Computed values

Within DFT (r2SCAN), triclinic Ca$_{3}$La$_{3}$Os$_{2}$O$_{12}$ in #1 is found to have a shear modulus of 58 GPa and a Young's modulus of 154 GPa. rhombohedral AuBi$_{4}$Te$_{2}$ in #160 was studied in r2SCAN+D4, where its net magnetic moment equals 0.00 μB/atom. triclinic Li$_{2}$GdScNb$_{20}$O$_{32}$ in #1 was studied in DFT (r2SCAN), where its bulk modulus equals 128 GPa. Within hybrid DFT (HSE06), tetragonal Ba$_{4}$LaSbSe$_{4}$ in #87 is found to have a calculated band gap of 1.33 eV. monoclinic Mg$_{5}$Tl$_{2}$In$_{12}$Si$_{5}$Sb$_{2}$As$_{2}$P$_{20}$ in #5 was studied in G0W0 with spin-orbit coupling, where its calculated band gap equals 1.20 eV. trigonal BiGeSbO$_{6}$ in #149 was studied in hybrid DFT (HSE06), where its formation energy equals -1.47 eV/atom. Within DFT (r2SCAN), Ta3WNi2 in Fmm2 is found to have a bulk modulus of 250 GPa. Within r2SCAN+rVV10, orthorhombic Rb$_{4}$Ta$_{5}$W$_{10}$N$_{20}$ in #38 is found to have a shear modulus of 98 GPa and a Young's modulus of 257 GPa. Within DFT-PBEsol, tetragonal MgCd$_{2}$BeTe$_{4}$ in #82 is found to have a bulk modulus of 44 GPa. orthorhombic BeGaSiN$_{3}$ in #21 was studied in DFT (r2SCAN), where its volume equals 9.3 Å³/atom. NaYMgMoO6 in Pc was studied in DFT (r2SCAN), where its volume equals 11.3 Å³/atom. Within hybrid DFT (HSE06), tetragonal CsRbBa$_{2}$Hf$_{2}$Ta$_{2}$O$_{12}$ in #115 is found to have a calculated least direct gap of 4.31 eV. Within DFT (r2SCAN), rhombohedral Ni$_{3}$InSnSe$_{2}$ in #166 is found to have a shear modulus of 38 GPa and a Young's modulus of 98 GPa. The (100) surface of KBa2CuB12Se2 in C2221 was studied in DFT (r2SCAN), where its surface energy equals 0.42 J/m2. rhombohedral SiC (carborundum) in #160 was studied in DFT (r2SCAN), where its density equals 3.22 g/cm³, its energy above competing phases equals -298 meV/atom and its cohesive energy equals 6.44 eV/atom. In the lab, SiC (P63mc) shows a density of 3.217 g/cm³ (green abrasive grain, 99.5% SiC). In the lab, SiC (phase not stated) shows a cohesive energy of 6.15 eV per atom. Within hybrid DFT (HSE06), β-yttrium sulfofluoride is found to have a calculated least direct gap of 4.37 eV. triclinic BaCa$_{7}$Nb$_{8}$F$_{48}$ in #1 was studied in DFT (r2SCAN), where its formation energy equals -3.62 eV/atom. cubic Nb$_{6}$PtCd in #200 was studied in DFT (r2SCAN), where its formation energy equals -0.16 eV/atom. the tetragonal Ti$_{4}$NiCd$_{4}$(001) surface in #139 (slab: large) was studied in learned potential, on a structure that it relaxed and DFT didn't, where its adsorption energy of O by a learned potential, on a structure that it relaxed and DFT didn't equals 0.73 eV. Li3AlO2 in P-3m1 was studied in DFT (r2SCAN), where its bulk modulus equals 64 GPa. monoclinic BeAlSiAs$_{3}$ in #5 was studied in DFT (r2SCAN), where its volume equals 20.3 Å³/atom. tetragonal CsRbInGaO$_{4}$ in #82 was studied in hybrid DFT (HSE06), where its calculated band gap equals 3.92 eV. Within DFT (r2SCAN), inverse Heusler Co$_{2}$NiGa is found to have a density of 8.88 g/cm³ and a states at Fermi level of 0.533 per eV per atom. the hexagonal KGd$_{2}$H$_{2}$Se$_{2}$(0001) surface in #194 (alt. termination) was studied in DFT (r2SCAN), where its surface energy equals 0.86 J/m2. Ti3Rh2AgAu in Cmmm was studied in DFT (r2SCAN) (remark: the magnetic order is undecided), where its largest atomic moment equals 0.68 μB, its magnetisation equals 0.17 T, its size of the spin polarisation at Fermi level equals 13 % and its lead of parallel spins over the best other order equals 3 meV per magnetic atom. orthorhombic CoSn$_{3}$ in #65 was studied in DFT (r2SCAN), where its density equals 7.75 g/cm³, its energy above competing phases equals 187 meV/atom, its cohesive energy equals 3.44 eV/atom and its states at Fermi level equals 0.45 per eV per atom. Within DFT-PBEsol, orthorhombic HfNi$_{2}$Cu$_{4}$Ga$_{6}$ in #71 is found to have a bulk modulus of 144 GPa. Within hybrid DFT (HSE06), cubic HfTe$_{3}$O$_{8}$ in #206 (carriers: electrons) is found to have a least vertical distance from the electrons' band to the next, near its edge, in HSE06, up to 5 eV of 0.10 eV. A H interstitial in orthorhombic Mg$_{6}$Pd in #63 was studied in DFT (r2SCAN), where its change of the cell's net moment with one H atom added equals 0.00 μB. BiInSe3 in P321 was studied in r2SCAN+rVV10, where its volume equals 28.3 Å³/atom. triclinic NaSrSbSe$_{3}$ in #1 was studied in hybrid DFT (HSE06), where its calculated band gap equals 2.21 eV. NaSc₇Ta₄WC₉F₆ in Cm, no. 8 was studied in DFT (r2SCAN), where its volume equals 12.8 Å³/atom.